First-principles data

At the PET-OMat-S (machine-learned potential) level, Cd2ZnS2Se [I-4m2] shows an energy of formation of -0.67 eV per atom.

According to WC, trigonal BaCaMg8Y2 [P3m1, #156] has an energy of formation of -0.08 eV per atom.

At the PW91 level, orthorhombic La3Sn7 [Cmmm, #65] (remark: doubtful: it includes the strain energy of another functional's geometry) shows an energy of formation of -0.57 eV per atom.

At the LAK level, monoclinic Nb5Se2S2 [C2/m, #12] (remark: doubtful: it includes the strain energy of another functional's geometry) shows an energy of formation of -0.77 eV per atom.

According to PET-OMat-S (machine-learned potential), orthorhombic In3AsSbP [Cmc2_1, #36] has an energy of formation of 0.00 eV per atom.

At the PBE level, trigonal Nb6CN2 [P-31m, #162] shows an energy of formation of -0.84 eV per atom.

At the PET-OMat-S (machine-learned potential) level, hexagonal ordered Zr0.5Ti0.5Re2 [P6_3mc, #186] shows an energy of formation of -0.30 eV per atom.

At the rSCAN level, monoclinic Mg3In2SiO8 [Cm, #8] (remark: doubtful: it includes the strain energy of another functional's geometry) shows an energy of formation of -2.57 eV per atom.